First-principles data

At the DFT (LDA) level, SrSbS4 (P-1) (biaxial ε_∥ = +3%, (001) plane) shows a directionally averaged hole effective mass (harmonic mean) of 1.354 m₀. At the TASK level, gallium niobate (Cmmm) shows a directionally averaged hole effective mass (harmonic mean) of 1.743 m₀.